* O vacancy near the interface of orthorhombic HfO2(100) on amorphous SiO2, 3.0 Å deep in the a-SiO2 layer measured from interface 1, bonded to 2 Si: r2SCAN (remark: one site in one model; a metastable level in HSE06; the same calculation in HSE06 missed its lab check) E(+2/+1) − E_v, orthorhombic HfO2 1.80 eV, E(+1/0) − E_v, orthorhombic HfO2 1.11 eV